DFT results

[HSE06] aluminum nitride AlN, nearest-neighbor Va_Al–Y_Al pair, charge 0, spin 3/2, about Cs symmetry, nucleus: Al with 4 N at 1.87 to 1.89 Å, 1.89 Å from the atom with the most spin, mean of 2 alike: e²qQ/h of ²⁷Al = 4.09 MHz, nuclear quadrupole coupling asymmetry η = 0.52, Voronoi atomic spin population ρ = 0.003 electrons, s-projected spin magnetization within the atom's PAW sphere = -0.003 electrons, spin-up minus spin-down p occupation in the atom's PAW sphere = -0.004 electrons, d-projected spin magnetization within the atom's PAW sphere = 0.004 electrons
[RPBE] oxygen at the Σ5 (210)[001] symmetric tilt grain boundary in fcc gold, Γ = 1/0.76 atoms/nm² (remark: the same calculation in r2SCAN missed its lab check): minimum segregation energy over all sites, relative to an interstitial site in bulk Au (negative if bound) = -0.50 eV
[HSE06] diamond cubic Si (Fd-3m), Se on Si's site next to interstitial F, charge 0, spin 1/2, about Cs symmetry, nucleus: Si with 3 Si at 2.34 to 2.35 Å and 1 Se at 2.42 Å, with the most spin, mean of 2 alike (remark: probably depends on the cell's size; sensitive to the k-mesh): Voronoi atomic spin population ρ = 0.064 electrons, s-projected spin magnetization within the atom's PAW sphere = 0.001 electrons, spin-up minus spin-down p occupation in the atom's PAW sphere = 0.019 electrons, d-projected spin magnetization within the atom's PAW sphere = 0.001 electrons
[r2SCAN+rVV10] Mo(110) (clean), band of the torsion of CH3 bonded to three Mo (one mode per cell) at the reacting site after the step NMe2* → NMe* + CH3* (earlier: NMe2 is adsorbed alone), computational cell 1.1 nm² in area (remark: such values missed their lab check in r2SCAN+rVV10; the product may have lower forms): ν̃_harm = 466 1/cm, harmonic freq. (deuterated, H → D) = 331 1/cm
[PBEsol ΔSCF on r2SCAN+rVV10 geometries] hydroxylated monoclinic HfO2(001), with 7.6 bridging OH per nm², surface O atom (bonded to H and 2 Hf, and to Hf of the adsorbate; 0.1 Å above the adsorbate-free surface's top heavy atom) beside intact adsorbed HfCl4, coverage 0.95 per nm² (remark: its lab check passed, but had no case like this; partly dissociated, with a bond stretched by over 18%): O 1s binding energy (referenced to the vacuum level of the adsorbate-free surface, calibrated to one measured line) = 537.25 eV, O 1s core-level shift with respect to the substrate line = 1.84 eV
[r2SCAN with half a core hole] amorphous In-Ga-Zn oxide (In:Ga:Zn = 4:1:1), O atom (of a hydroxyl; neighbours Zn at 2.06 Å (which has 4 O), Zn at 2.15 Å (4 O), In at 2.25 Å (6 O); H at 0.973 Å; 0.97 Å from the defect) at interstitial H (charge +1; as a hydroxyl; nearest metals Zn at 2.4 Å, Zn at 2.5 Å, In at 2.6 Å, Ga at 2.6 Å and Ga at 2.8 Å), 1 eV broadening, energy scale calibrated to ZnO's measured peak (remark: not checked against measurements; a learned potential made the glass): O K-edge XAS peak cross-section (1st of 4 peaks) = 1.12 Mb, oxygen K-edge photoabsorption cross section at peak 2 of 4 = 1.22 Mb, absolute height of the 3rd of 4 oxygen K-edge absorption peaks = 0.64 Mb, σ_abs at the 4th of 4 O K-edge maxima = 0.55 Mb
[rev-vdW-DF2] α-cristobalite SiO2(101) with 4.9 single silanols per nm², band of the Si-O stretch of OH bonded to Mg and Si (one mode per cell) at the reacting site after the step O-SiMe3* + MgCp2 → O-Mg(C5H5)* + Si(C5H5)Me3 (earlier: SiMe3(NMe2) binds at O-H and loses NMe2 as HNMe2), 1.6 nm² cell (remark: not checked against measurements; the product may have lower forms): integrated IR absorption intensity per cell, polarised along the surface normal = 58 km/mol
[B3LYP-D4/C-PCM] aqueous cleavage of the Si-F bond of Si(OSiH3)3-F (a cluster model of fluorinated SiO2) by OH⁻, 3 additional explicit water molecules, 1 M etchant, associative mechanism (remark: this method missed its lab check; rough, as its top isn't a saddle): Gibbs free energy rise ΔG (25 °C, between the two barrier-defining points of ωB97M-V) = 52.0 kJ/mol